First-principles data

GGA-PBEsol gives MgO in Fm-3m (+1.5% shear strain between [110] and [001]) an average nearest-neighbor distance ⟨d_NN⟩ of 2.108 Å, a shortest Mg–neighbor distance in the first coordination shell of 2.108 Å and a first-shell Mg bond distance (max.) of 2.108 Å.

GGA-PBEsol predicts that AuO2Y in P63/mmc, no. 194 (at the lattice parameters of YAgO2) has an average nearest-neighbor distance ⟨d_NN⟩ of 2.086 Å and an average Au-site bond length (2 nearest neighbors) of 2.027 Å.

GGA-PBEsol gives Zr2Mo2CN in I-4m2 (on the lattice of Ti2Mo2CN) an average nearest-neighbor distance ⟨d_NN⟩ of 2.064 Å and an average Zr-site bond length (3 nearest neighbors) of 2.117 Å.

GGA-PBEsol predicts that PtRhTi2 in P4/mmm, no. 123 (at the lattice parameters of RhPtAl2) has an average nearest-neighbor distance ⟨d_NN⟩ of 2.607 Å and an average Ti-site bond length (14 nearest neighbors) of 2.790 Å.

GGA-PBEsol gives Na2Te in Fm-3m, no. 225 (+1.6% [110] uniaxial strain, lateral dimensions fixed) an average nearest-neighbor distance ⟨d_NN⟩ of 3.140 Å, a shortest Te–neighbor distance in the first coordination shell of 3.140 Å and a first-shell Te bond distance (max.) of 3.164 Å.

GGA-PBEsol predicts that rock-salt BaSe ((001)-plane biaxial strain: +2%, cell clamped out of plane) has an average nearest-neighbor distance ⟨d_NN⟩ of 3.279 Å, a shortest Se–neighbor distance in the first coordination shell of 3.279 Å and a first-shell Se bond distance (max.) of 3.345 Å.

r2SCAN meta-GGA gives BaGaGeH in P3m1, no. 156 (at the lattice parameters of SrGaGeH) (remark: doubtful) an average nearest-neighbor distance ⟨d_NN⟩ of 2.095 Å.

GGA-PBEsol predicts that D022 NbPd3 (+3.6% shear deformation between [001] and [110]) has an average nearest-neighbor distance ⟨d_NN⟩ of 2.739 Å, a shortest Pd–neighbor distance in the first coordination shell of 2.736 Å and a first-shell Pd bond distance (max.) of 2.816 Å.

GGA-PBEsol gives B2 IrAl in Pm-3m (-1.5% biaxial strain in the (001) plane, other dimensions held) an average nearest-neighbor distance ⟨d_NN⟩ of 2.563 Å, a shortest Ir–neighbor distance in the first coordination shell of 2.563 Å and a first-shell Ir bond distance (max.) of 2.563 Å.

GGA-PBEsol predicts that N2RuV in P-6m2, no. 187 (at the lattice parameters of TaVN2) has an average nearest-neighbor distance ⟨d_NN⟩ of 2.090 Å and an average Ru-site bond length (6 nearest neighbors) of 2.243 Å.

GGA-PBEsol gives CdNV3 in Pm-3m, no. 221 (at the lattice parameters of Ni3CdN) an average nearest-neighbor distance ⟨d_NN⟩ of 2.056 Å and an average V-site bond length (2 nearest neighbors) of 1.899 Å.

GGA-PBEsol predicts that B4 OZn ((0001)-plane biaxial strain: +2.25%, cell clamped out of plane) has an average nearest-neighbor distance ⟨d_NN⟩ of 2.001 Å, a shortest Zn–neighbor distance in the first coordination shell of 2.001 Å and a first-shell Zn bond distance (max.) of 2.004 Å.